Calculated properties

SrPO₃F (P2₁/c, monoclinic), (001) slab, slab thickness = 3.4 Å; HSEsol; electron affinity (EA): 1.41 eV
Cd₂SSe (R3m, rhombohedral), neutral H interstitial defect (Hᵢ), 48-atom host supercell, chemical potentials taken from the elemental phases; DFT (LDA) (remark: doubtful: it includes the strain energy of another functional's geometry); ΔEf: 1.05 eV
Rb₂PdF₂Cl₂ (Pmm2, orthorhombic); DD-r2SCANH (remark: doubtful); calculated largest energy gap near the Fermi level: 6.009 eV
Ga₃Al₂NP₄ (Cm, monoclinic), (010) slab, slab thickness = 3.7 Å; r2SCAN+D3(BJ) (remark: doubtful: it includes the strain energy of another functional's geometry); E_surf: 0.81 J/m2